compound; symmetry; case; functional; remark; lowest optical phonon at the zone centre (negative if imaginary) [cm⁻¹]
Al2Ga5P5Sb2; R3m, rhombohedral; -; MACE-MPA-0 (machine-learned potential); -; 33.40
NbTaSc2O8; P2, monoclinic; -; MACE-MPA-0+D3(BJ) (machine-learned potential); -; 112.5
InPd2Hf; P4/mmm, tetragonal; +0.8% equibiaxial strain in (001); MACE-MPA-0 (machine-learned potential); -; 71.56
Nb2Li2SeS5; Cm, monoclinic; -; SevenNet-0 (machine-learned potential); -; 64.34
LiSc4Co2; R-3m; -; PBEsol; -; 118.5
V5Ta; P-3m1, trigonal; -; PET-OMat-S (machine-learned potential); -; 120.1
Ag3PdSc4; P4/mmm, tetragonal; -; PET-OMAD-S (machine-learned potential); -; 60.96
Cd5Zn2Se7; R3m; -; SevenNet-0 (machine-learned potential); -; 19.42
Hg7S5SeTe; R3m, rhombohedral; -; Stillinger-Weber (force field); -; 20.19
PtSnSSe3; Pm, monoclinic; -; rVV10; -; 82.59
Hg3STe2; Imm2, orthorhombic; -; PET-OMat-S (machine-learned potential); -; 19.44
Cr7Ga; I4/mmm; -; PBEsol; doubtful; 176.7
Ge2Si3C2; R3m, rhombohedral; -; PET-OMat-S (machine-learned potential); -; 55.47
Be3HgS3Te; R3m, rhombohedral; -; SOGGA; -; 15.44
AuCuSr4Sb2; P4/mmm, tetragonal; -; optB88-vdW; -; 48.75
C2H4P4; Cc, monoclinic; at a pressure of 1.5 GPa; rVV10; -; 20.22